First-principles data

Fe2NbGe (No. 225) was studied in r2SCAN meta-GGA, where its formation energy equals -0.10 eV per atom. Within r2SCAN meta-GGA, Ca3EuZr4O12 (No. 6) is found to have a formation energy of -3.58 eV per atom. Within r2SCAN+rVV10, RbLiPaSe3 (No. 63) is found to have a formation energy of -1.62 eV per atom. MnH2Cl6 (C2/c) was studied in r2SCAN+U+rVV10, where its formation energy equals -0.76 eV per atom. Within r2SCAN meta-GGA, Cu5Ga (No. 155) is found to have a formation energy of -0.07 eV per atom. Within r2SCAN+rVV10, C9H14Br2N4 (No. 11) is found to have a formation energy of -0.13 eV per atom. Within r2SCAN meta-GGA, La4RuAg2 (No. 12) is found to have a formation energy of -0.24 eV per atom. Within r2SCAN meta-GGA, HoPdGa (No. 62) is found to have a formation energy of -0.96 eV per atom. AgCdFeF6 (P42nm) was studied in r2SCAN+U, where its formation energy equals -2.24 eV per atom. Within r2SCAN meta-GGA, YScIr (No. 12) is found to have a formation energy of -0.76 eV per atom. Within r2SCAN meta-GGA, Y2Ni3Rh (No. 166) is found to have a formation energy of -0.49 eV per atom. Sr2MgReN4 (No. 11) was studied in r2SCAN meta-GGA, where its formation energy equals -0.92 eV per atom. Within r2SCAN meta-GGA, Na2Sc2Sb2O (No. 139) is found to have a formation energy of -1.54 eV per atom. Sr2Ir4InSb3 (No. 115) was studied in r2SCAN meta-GGA, where its formation energy equals -0.56 eV per atom. HfPt4Cu3 (No. 139) was studied in r2SCAN meta-GGA, where its formation energy equals -0.58 eV per atom. HfAl2Si (No. 63) was studied in r2SCAN meta-GGA, where its formation energy equals -0.35 eV per atom. Sc4FeIr (No. 15) was studied in r2SCAN meta-GGA, where its formation energy equals -0.37 eV per atom. Within r2SCAN meta-GGA, Mg8PdGa2 (No. 12) is found to have a formation energy of -0.22 eV per atom. Within r2SCAN meta-GGA, Na2AgIrF8 (No. 10) is found to have a formation energy of -2.08 eV per atom. Within r2SCAN+rVV10, CaMg(HAsO4)2·2H2O (No. 2) is found to have a formation energy of -1.71 eV per atom. Sr2Au3Ge (No. 25) was studied in r2SCAN meta-GGA, where its formation energy equals -0.75 eV per atom. Within r2SCAN meta-GGA, HfAu4Zn (No. 12) is found to have a formation energy of -0.40 eV per atom. Within r2SCAN+U, CuMg30MnO32 (No. 123) is found to have a formation energy of -2.93 eV per atom. Within r2SCAN meta-GGA, VMn3Ir4 (No. 47) is found to have a formation energy of -0.49 eV per atom.